Formula & Symmetry & System & Theory & Remark & Result \\
\hline
tetragonal MgZnGe₂As₄ & #82 & - & HSEsol & - & bulk modulus 68 GPa \\
hexagonal Mo₃Rh₂Co & #187 & - & MACE-MPA-0 (machine-learned potential) & - & lowest optical phonon at the zone centre (negative if imaginary) 64.53 cm⁻¹ \\
trigonal Ta₂TiCo₉ & #164 & biaxially strained by +3% in the (0001) plane & GGA-PBEsol & - & density of states within about 0.4 eV of the Fermi level 1.306 states/eV per atom; energy relative to the unstrained cell 33.53 meV/atom; mean in-plane stress, positive in tension 14.62 GPa \\
triclinic Na₄Sn₂Se₃STe₂ & #1 & - & HSE06 & - & theoretical smallest direct gap 2.487 eV \\
Ba2AuSb & Fm-3m & - & r²SCAN & - & mean distance to the nearest neighbour 3.579 Å; lattice constant a 8.265 Å; mean distance from the Ba site to its 8 nearest neighbours 3.579 Å \\
orthorhombic Hf₂N₂S & #71 & - & HSE03 & - & theoretical smallest direct gap 2.942 eV \\
tetragonal WPd₃ & #139 & under 5 GPa & r²SCAN & - & lattice constant a 3.824 Å; lattice constant c 7.926 Å; density 14.42 g/cm³; mean distance to the nearest neighbour 2.704 Å \\
Cs2LiGaCl6 & P-3m1 & - & GGA-PBEsol & - & static dielectric constant 8 \\
tetragonal Sc₄Ti₄Si₃Ge & #107 & - & r2SCAN+SOC & - & theoretical band gap 0.0 eV \\
orthorhombic Ti₄Ta₄SiGe₃ & #38 & - & r²SCAN & without LO-TO splitting & highest zone-center phonon 368 cm-1 \\
tetragonal K₂HgSiS₄ & #121 & - & GGA-PBEsol & - & volume 28 Å³/atom \\
Zr6C2O & P-31m & - & LDA (VWN) & - & density of states within about 0.2 eV of the Fermi level 0.982 states/eV per atom \\